Computed values

Formula	Case	Functional	Transition level above valence band (+1/0) [eV]	Transition level below conduction band (+1/0) [eV]	Transition level above valence band (0/-1) [eV]	Transition level below conduction band (0/-1) [eV]	Transition level above valence band (-1/-2) [eV]	Transition level below conduction band (-1/-2) [eV]
3R-molybdenum diselenide	Se on the Mo site	r²SCAN+rVV10 with HSE06 band edges	0.03	1.38	0.65	0.76	1.17	0.24